CN* ⟶ C* + N* on NiAl(100) with Al termination by harmonic transition-state theory on r2SCAN+rVV10//rev-vdW-DF2 (remark: the same calculation in rev-vdW-DF2 missed its lab check on barriers) → lg(k_fwd/s⁻¹) at 200 °C -5.0, lg(k_fwd/s⁻¹) at 300 °C -1.8, lg(k_fwd/s⁻¹) at 400 °C 0.4, log10 of the reverse rate constant in s⁻¹ at 300 °C, per site at unit coverages -13.9
cubic SrTiO3 (Pm-3m) with Nb at 3.7% of the Ti positions and a dopant density of 6.2 × 10²⁰ /cm³, periodic array of neutral dopants, at the undoped r2SCAN lattice, no spin-orbit coupling by r2SCAN (remark: not checked against measurements; forms that distort the whole host were lower) → dopant-induced VB edge shift (host-core reference) -0.043 eV, fraction of spectral weight preserved at the valence band edge 100 %, VBM weight on Nb 0.0 %, CBM energy of the doped crystal relative to the pristine CBM, after alignment at the host cores 0.009 eV, spectral weight retained by the conduction band edge 96 %, CBM weight on Nb 4.6 %
W(110) with 0.9 Cl per nm² on its terrace, etch step *WCl2 + *Cl → WCl3(g) (the W is an adatom, and takes Cl from the terrace), 1.13 nm² cell by RPBE//r2SCAN+rVV10 (remark: not checked against measurements; a higher saddle may lie on the way; the open-shell product is less sure) → max_(i<j) (Ej − Ei) along the reaction path, including desorption 4.82 eV
In-Ga-O in the amorphous phase (In:Ga at. ratio 1:5), O atom (neighbours Ga at 1.82 Å (which has 4 O), Ga at 1.85 Å (4 O), Ga at 1.91 Å (4 O); 2.44 Å from the defect) at an O vacancy (charge +2; the missing O was bonded to 3 Ga; nearest metals Ga at 2.1 Å, Ga at 2.4 Å, Ga at 3.0 Å, Ga at 3.1 Å and Ga at 3.6 Å) by r2SCAN with a full core hole (remark: such values missed their lab check; a learned potential made the glass; includes a lasting rearrangement of the glass) → O K-edge absorption onset shift relative to the same atom without the defect 0.46 eV, O K-edge XAS spectral centroid relative to that of the same atom in the absence of the defect -0.17 eV
post-reaction complex of the ligand exchange RuCl4 + AlH(CH3)2 → RuHCl3 + Al(CH3)2Cl in the gas phase, singlet by ωB97X-D3(BJ) (remark: spin-contaminated) → Ru-Cl bond length (bond that breaks during the reaction) 2.40 Å, Ru-Cl Mayer bond order (bond broken by the reaction) 0.61, Al-H bond length (bond that breaks during the reaction) 3.27 Å, Al-H Mayer bond order (bond broken by the reaction) 0.00, Ru–H separation for the bond created by the reaction 1.52 Å, ruthenium-hydrogen bond order from Mayer analysis for the bond that the reaction forms 0.95
Al(CH2CHCH2)Cl adsorbate on Ni2Al3(10-11), Al-terminated by rev-vdW-DF2 → nearest-neighbour distance from adsorbate Al to surface Al 2.69 Å, minimum adsorbate–surface C–Al distance 2.04 Å, minimum adsorbate–surface Cl–Al distance 2.36 Å, maximum Al–C bond distance in the adsorbate 2.55 Å, longest C–C bond in the adsorbed species 1.55 Å, Al–Cl bond distance in the adsorbate 2.41 Å
WCl5 adsorption on Si0.5Ge0.5(100), each dimer OH-terminated at Si and H-terminated at Ge, in an alternating (zigzag) arrangement along the row, coverage 0.82 per nm², intact by r2SCAN+rVV10 (remark: the gap nearly closes, so it's sensitive to the cell and method; one random arrangement of the alloy) → deformation energy of the surface 0.24 eV, E(adsorbate in adsorbed geometry) − E(relaxed free adsorbate) 0.57 eV, interaction term of the adsorption energy, with adsorbate and surface in their deformed geometries -2.16 eV, E_ads,nl (nonlocal dispersion part of the adsorption energy) -0.48 eV, zero-point energy change upon adsorption (ΔZPE) 0.02 eV, ω_max of the adsorbate (harmonic) 390 cm-1
elementary step HCOOH* → COOH* + H* on CH2CHCH2-covered Ir(211) with 1.8 preadsorbed CH2CHCH2 per nm², 1.09 nm² cell by harmonic transition-state theory on r2SCAN+rVV10//rev-vdW-DF2 (remark: the same calculation in rev-vdW-DF2 missed its lab check on clean surfaces' barriers) → lg(k_fwd/s⁻¹) at 200 °C 12.1, lg(k_fwd/s⁻¹) at 300 °C 12.3, lg(k_fwd/s⁻¹) at 400 °C 12.4, log10 of the reverse rate constant in s⁻¹ at 300 °C, per site at unit coverages 2.4